Simulation summary

Within PBEsol, the cobalt silicide CoSi [#225] is found to have a DOS within ~0.2 eV of E_F of 0.716 states/eV per atom, an average band velocity magnitude at E_F of 4.443 10⁵ m/s and a relative energy E_rel (reference: P213 structure) of 760.8 meV atom⁻¹.
Within r2SCAN, Ti2Hf2C3N [#166] ((0001) biaxial strain, ε = +2%) is found to have a DOS within ~0.2 eV of E_F of 0.140 states/eV per atom, a strain energy E_s of 15.86 meV atom⁻¹ and a mean in-plane stress (negative in compression) of 11.20 GPa.